rev-vdW-DF2//r2SCAN+rVV10 gives the reaction Cr* + 3 F* + Hacac(g) → Cr vacancy + CrF2(acac)(g) + HF(g) at a top Cr atom (originally bonded to 5 F) on fivefold-coordinated site on CrF3(01-12) (surface unit cell of 1.27 nm²) (remark: r2SCAN+rVV10 missed its lab check on which materials etch; includes a rearrangement of the surface; its electronic state is in doubt) a net reaction energy per atom removed of 4.34 eV.
r2SCAN+rVV10 predicts that the reaction Ba* + 2 F* + 2 NH3(g) → Ba vacancy + BaF2(NH3)2(g) at a top Ba atom (originally bonded to 7 F) on BaF2(111) surface (surface unit cell of 1.48 nm²) (remark: not checked against measurements) has a net reaction energy per atom removed of 4.63 eV.
r2SCAN+rVV10 predicts that the reaction Zn* + 2 F* + Htfac(g) → Zn vacancy + ZnF(tfac)(g) + HF(g) (tfac = trifluoroacetylacetonate) at a top Zn atom (originally bonded to 5 F) on ZnF2(110) surface (surface unit cell of 1.65 nm²) (remark: this method missed its lab check on which materials etch) has a net reaction energy per atom removed of 3.53 eV.
r2SCAN+rVV10 predicts that the reaction Sr* + 2 F* + 2 HCOOH(g) → Sr vacancy + Sr(HCOO)2(g) + 2 HF(g) at a top Sr atom (originally bonded to 7 F) on SrF2(111) surface (surface unit cell of 1.29 nm²) (remark: this method missed its lab check on which materials etch) has a net reaction energy per atom removed of 5.98 eV.
HSE06-D3(BJ)//r2SCAN+rVV10 gives the reaction In* + 3 F* + CH3SH(g) → In vacancy + InF2(SCH3)(g) + HF(g) at a top In atom (originally bonded to 6 F) on InF3(01-12) (1.17 nm² cell) (remark: r2SCAN+rVV10 missed its lab check on which materials etch) a net reaction energy per atom removed of 4.27 eV.
HSE06-D3(BJ)//r2SCAN+rVV10 predicts that the reaction Zr* + 4 F* + 2 HCOOH(g) → ZrF2(HCOO)2(g) + 2 HF(g) at the added Zr atom (originally bonded to 6 F) on β-ZrF4(100) with one additional formula unit of ZrF4 (surface unit cell of 1.54 nm²) (remark: r2SCAN+rVV10 missed its lab check on which materials etch) has a net reaction energy per atom removed of 2.07 eV.
rev-vdW-DF2//r2SCAN+rVV10 gives the reaction Cu* + 2 H(Me2amd)(g) → Cu vacancy holding 2 H + Cu(Me2amd)2(g) (Me2amd = N,N'-dimethylacetamidinate) at a top Cu atom (originally bonded to 3 O) on bare CuO(111) (1.39 nm² cell) (remark: r2SCAN+rVV10 missed its lab check on which materials etch; another spin state is close in energy; its electronic state is in doubt; r2SCAN+rVV10 distorts this crystal's cell) a net reaction energy per atom removed of 0.52 eV.
ωB97M-V//r2SCAN+rVV10 predicts that the reaction Pb* + 2 F* + TMEDA(g) → Pb vacancy + PbF2(TMEDA)(g) (TMEDA = tetramethylethylenediamine) at a top Pb atom (originally bonded to 7 F) on β-PbF2 (111) surface (surface unit cell of 1.35 nm²) (remark: not checked against measurements; the vacancy's form may be peculiar to r2SCAN+rVV10) has a net reaction energy per atom removed of 1.48 eV.
r2SCAN+rVV10 gives the etch reaction SnF4(s) + 3 Htfac(g) → SnF(tfac)3(g) + 3 HF(g) (tfac = trifluoroacetylacetonate) of SnF4 (bulk) (I4/mmm) a net reaction energy per atom removed of 1.68 eV.
HSE06-D3(BJ)//r2SCAN+rVV10 predicts that the reaction Hf* + 4 F* + Hacac(g) → Hf vacancy + HfF3(acac)(g) + HF(g) at a top Hf atom (originally bonded to 6 F; already out on the surface, 6.3 Å from its lattice site) on fluorinated monoclinic HfO2(-111), with 18.3 F per nm² (in a rebuilt form of the surface, 1.31 nm² cell) (remark: r2SCAN+rVV10 missed its lab check on which materials etch; the surface has many rebuilt forms, and lower ones may exist; the surface is metastable, as it has a lower form) has a net reaction energy per atom removed of 2.17 eV.
r2SCAN+rVV10 predicts that the etch reaction CaO(s) + 2 HCl(g) + 2 NH3(g) → CaCl2(NH3)2(g) + H2O(g) of bulk CaO (Fm-3m) has a net reaction energy per atom removed of -1.13 eV.
RPBE//r2SCAN+rVV10 gives the etch reaction PdCl2(s) + 2 H(Me2amd)(g) → Pd(Me2amd)2(g) + 2 HCl(g) (Me2amd = N,N'-dimethylacetamidinate) of bulk PdCl2 (Pnnm) (remark: only r2SCAN+rVV10 has a lab check's verdict) a net reaction energy per atom removed of 1.10 eV.
RPBE//r2SCAN+rVV10 gives the reaction Ag* + Cl* + C2H6(g) → Ag vacancy + Ag(C2H5)(g) + HCl(g) at a top Ag atom (originally bonded to 4 Cl) on AgCl(100) surface (surface unit cell of 1.81 nm²) (remark: r2SCAN+rVV10 missed its lab check on which materials etch; the whole slab distorted, so it may not be the real surface) a net reaction energy per atom removed of 2.38 eV.
RPBE//r2SCAN+rVV10 predicts that the etch reaction CaF2(s) + H(Me2amd)(g) → CaF(Me2amd)(g) + HF(g) (Me2amd = N,N'-dimethylacetamidinate) of bulk CaF2 (Fm-3m) (remark: only r2SCAN+rVV10 has a lab check's verdict) has a net reaction energy per atom removed of 3.57 eV.
rev-vdW-DF2//r2SCAN+rVV10 predicts that the reaction Zr* + 4 F* + 3 Htfac(g) → ZrF(tfac)3(g) + 3 HF(g) (tfac = trifluoroacetylacetonate) at the added Zr atom (originally bonded to 6 F) on β-ZrF4(100) with one additional formula unit of ZrF4 (surface unit cell of 1.54 nm²) (remark: r2SCAN+rVV10 missed its lab check on which materials etch) has a net reaction energy per atom removed of 1.32 eV.
HSE06-D3(BJ)//r2SCAN+rVV10 gives the etch reaction CuBr(s) + 2 CO(g) → CuBr(CO)2(g) of bulk CuBr (F-43m) (remark: only r2SCAN+rVV10 has a lab check's verdict) a net reaction energy per atom removed of 0.47 eV.